DFT results

We ran DFT-LDA on AgCuAl2Te4 (I-42m) and found that its computed band gap is 0.59 eV. We ran GGA-PBEsol on tetragonal CIn2O (I-42d, #122) and found that its lowest optical phonon at the zone centre (negative if imaginary) is 97.48 cm⁻¹. We ran HSE on AlRuAs (P4/nmm) and found that its volume is 15.7 Å³/atom. When Sn2Sc2Te5 (P-3m1) is calculated with mBEEF (remark: doubtful: it includes the strain energy of another functional's geometry), the formation energy is -0.80 eV/atom. We ran LAK on tetragonal AlMoV4 (P4/mmm, #123) (at 2 GPa) and found that its density of states within about 0.2 eV of the Fermi level is 0.765 states/eV per atom. When orthorhombic F2HK3 (Immm, #71) is calculated with r²SCAN, the lowest optical phonon at the zone centre (negative if imaginary) is 104.9 cm⁻¹, the mean electronic relative permittivity is 2.140 and the long-wavelength refractive index (mean over directions) is 1.463. When rhombohedral CdSeTe4Zn4 (R3m, #160) is calculated with HSE, the volume is 29.0 Å³/atom. We ran r2SCAN+D3(BJ) on triclinic HfS3Te3TiZr (P1, #1) and found that its volume is 26.3 Å³/atom. We ran GGA-PBEsol on MgZn4Se5 (I-4m2) (-1.5% biaxial strain in the (001) plane) and found that its lowest optical phonon at the zone centre (negative if imaginary) is 44.32 cm⁻¹, its mean electronic relative permittivity is 6.785, its long-wavelength refractive index (mean over directions) is 2.605 and its birefringence (extraordinary less ordinary index) is -0.011. We ran r2SCAN+SOC on HfPtPdCu (I-4m2) and found that its volume is 15.3 Å³/atom. When hexagonal GaRuZr (P-62m, #189) is calculated with WC, the density of states within about 0.2 eV of the Fermi level is 0.300 states/eV per atom. We ran r²SCAN on Ba2CuNiGe6 (Amm2) (remark: without LO-TO splitting) and found that its highest zone-center phonon is 211 cm-1. When tetragonal Mo2W (P4/nmm, #129) is calculated with GGA-PBEsol, the resistivity at 300 K is 5.9 μΩ cm. When SrGeF (R-3m) is calculated with GGA-PBEsol (remark: without LO-TO splitting), the highest zone-center phonon is 273 cm-1. When rhombohedral AgCuF6 (R-3, #148) (+2.4% biaxial strain in the (11-20) plane) is calculated with r²SCAN, the largest spin moment on one atom is 1.052 μB and the mean in-plane stress, positive in tension is 2.299 GPa. When Li2HfP2 (P-3m1) is calculated with GGA-PBEsol, the elastic constant C33 is 114.4 GPa, the elastic constant C44 is 55.10 GPa, the Poisson's ratio (Hill average) is 0.204, the longitudinal speed of sound in a polycrystal is 5.196 km/s, the transverse speed of sound in a polycrystal is 3.167 km/s and the elastic Debye temperature is 410.9 K. We ran PBEsol+DMFT on tetragonal N6TiWZr4 (P4mm, #99) and found that its largest lasting moment of a d shell in the paramagnet is 0.095 μB, its largest instantaneous moment of a d shell is 1.424 μB and its mass enhancement of the quasiparticles is 1.044. We ran DFT-LDA on trigonal CaCdI6Sr (P312, #149) and found that its volume is 37.7 Å³/atom. When tetragonal CdSe4SiTl2 (I-42m, #121) (on the lattice of MgTl2SiSe4) is calculated with HSE, the computed band gap is 1.27 eV. We ran r²SCAN on Y2CrN (R-3m) (-1.5% biaxial strain in the (0001) plane) and found that its strain normal to the (0001) plane is 0.649 %. When tetragonal Hf5Ru3 (P4/mmm, #123) is calculated with r²SCAN, the density is 13.79 g/cm³, the mean distance to the nearest neighbour is 2.798 Å, the lattice constant a is 3.241 Å, the lattice constant c is 13.71 Å and the mean distance from the Hf site to its first shell of neighbours is 3.054 Å. When cubic Ag2HfIn (Fm-3m, #225) is calculated with PET-OMAD-S (machine-learned potential) (remark: without LO-TO splitting), the highest zone-center phonon is 141 cm-1. When Zn4Se3Te (I-42m) is calculated with r²SCAN, the electron effective mass is 0.12 m_e. When InAl2As3 (Imm2) (-3.6% biaxial strain in the (001) plane) is calculated with GFN1-xTB (tight binding) (remark: without LO-TO splitting), the highest zone-center phonon is 398 cm-1.